Computed values

| compound | space group | case | method | remark | result |
|---|---|---|---|---|---|
| cubic intermetallic RuAl | Pm-3m | free-standing (100) slab, 0.75 nm thick,, 5 atomic layers, both faces Al-terminated, 300 K, current along [010] | PBEsol + non-self-consistent spin-orbit coupling on rescaled r2SCAN geometries | not checked against measurements | ballistic conductance per width 4.91 G₀/nm; ballistic conductance per cross-sectional area 0.512 ×10¹⁵ S/m²; ratio to the bulk's ballistic conductance per area 0.405; ratio to the bulk's conductivity (at the same constant relaxation time) 0.458 |
| polar orthorhombic ZrO₂ (space group 29) with a cation-site Si fraction of 6.25% | - | (001) film at -2% biaxial strain, one quasi-random Zr30Si2O64 cell, uniform polarization reversal with the polar and spacer layers swapping roles | r2SCAN+rVV10 | not checked against measurements | energy of the reversed state relative to the start, with the dopants left in place -4.8 meV per formula unit; spontaneous polarization (half the charge switched along c) 40.4 μC/cm² |